DFT results

compound & symmetry & theory & result \\
\hline
Os2LaB2 & No. 70 & r²SCAN & states at the Fermi level per eV per atom of its element (La 5d) 0.19; states at the Fermi level per eV per atom of its element (La 4f) 0.056; states at the Fermi level per eV per atom of its element (Os 5d) 0.47; states at the Fermi level per eV per atom of its element (B 2p) 0.11 \\
GaPt3Sr4 & No. 25 & r²SCAN & states at the Fermi level per eV per atom of its element (Sr 4d) 0.27; states at the Fermi level per eV per atom of its element (Pt 5d) 0.13; states at the Fermi level per eV per atom of its element (Ga 4s) 0.026; states at the Fermi level per eV per atom of its element (Ga 4p) 0.72 \\
Ag6HfY & No. 25 & r²SCAN & states at the Fermi level per eV per atom of its element (Y 4d) 0.68; states at the Fermi level per eV per atom of its element (Hf 5d) 1.41; states at the Fermi level per eV per atom of its element (Ag 4d) 0.046 \\
YbRu2Ge2 & I4/mmm & r²SCAN & states at the Fermi level per eV per atom of its element (Yb 5d) 0.37; states at the Fermi level per eV per atom of its element (Yb 4f) 3.29; states at the Fermi level per eV per atom of its element (Ru 4d) 0.73; states at the Fermi level per eV per atom of its element (Ge 4s) 0.030; states at the Fermi level per eV per atom of its element (Ge 4p) 0.18 \\
beta1-ZnNi & - & r²SCAN & states at the Fermi level per eV per atom of its element (Ni 3d) 0.30; states at the Fermi level per eV per atom of its element (Zn 3d) 0.010 \\
Cu13Mg3 & No. 99 & r²SCAN & states at the Fermi level per eV per atom of its element (Cu 3d) 0.074 \\
Pd8InGe2 & C2/m & r²SCAN & states at the Fermi level per eV per atom of its element (Pd 4d) 0.24; states at the Fermi level per eV per atom of its element (In 5s) 0.079; states at the Fermi level per eV per atom of its element (In 5p) 0.40; states at the Fermi level per eV per atom of its element (Ge 4s) 0.072; states at the Fermi level per eV per atom of its element (Ge 4p) 0.44 \\
Ga2Cu5Ir & No. 55 & r²SCAN & states at the Fermi level per eV per atom of its element (Ir 5d) 0.57; states at the Fermi level per eV per atom of its element (Cu 3d) 0.12; states at the Fermi level per eV per atom of its element (Ga 4s) 0.043; states at the Fermi level per eV per atom of its element (Ga 4p) 0.42 \\
BiSnTi6 & No. 38 & r²SCAN & states at the Fermi level per eV per atom of its element (Ti 3d) 0.68; states at the Fermi level per eV per atom of its element (Sn 5s) 0.005; states at the Fermi level per eV per atom of its element (Sn 5p) 0.086; states at the Fermi level per eV per atom of its element (Bi 6s) 0.006; states at the Fermi level per eV per atom of its element (Bi 6p) 0.069 \\
Au3Cr & No. 59 & r²SCAN & states at the Fermi level per eV per atom of its element (Cr 3d) 0.35; states at the Fermi level per eV per atom of its element (Au 5d) 0.057 \\
NaGdRhH6 & F-43m & r²SCAN & states at the Fermi level per eV per atom of its element (Gd 5d) 0.50; states at the Fermi level per eV per atom of its element (Gd 4f) 0.25; states at the Fermi level per eV per atom of its element (Rh 4d) 0.46; states at the Fermi level per eV per atom of its element (H 1s) 0.046 \\
AgZn2Ga & R3m & r²SCAN & states at the Fermi level per eV per atom of its element (Ag 4d) 0.043; states at the Fermi level per eV per atom of its element (Zn 3d) 0.007; states at the Fermi level per eV per atom of its element (Ga 4s) 0.096; states at the Fermi level per eV per atom of its element (Ga 4p) 0.27 \\